Compound  Case  Method  (σxx + σyy)/2 with z along the plane normal, tensile positive [GPa]
Hf0.5Zr0.5O2 with the monoclinic P21/c crystal structure  Hf16Zr16O64 SQS supercell, one configuration, matched to the polar phase's (011) plane at +1% biaxial strain, own lowest-energy orientation  r²SCAN+rVV10  -0.2
O-deficient, Sc-doped monoclinic HfO2 (P21/c), 6.25% of cation sites holding Sc and 1.56% of O sites empty for charge neutrality  Hf30Sc2O63 SQS supercell, one configuration, matched to the polar phase's (001) plane at 0% biaxial strain, own lowest-energy orientation  r²SCAN+rVV10  -0.8